{"compound": "In-Zn-O in the amorphous phase (In:Zn at. ratio 1:3)", "system": "O atom (bonded to 1 In and 3 Zn; 3.09 Å from the defect) at interstitial H (charge +1; as a hydroxyl; nearest metals Zn at 2.4 Å, Zn at 2.4 Å, Zn at 2.6 Å, In at 2.6 Å and In at 2.9 Å)", "method": "r2SCAN", "remark": "such values missed their lab check; a learned potential made the glass; the sign means little, as η is near 1", "¹⁷O quadrupolar coupling constant C_Q [MHz]": 1.54, "η (EFG)": 0.93}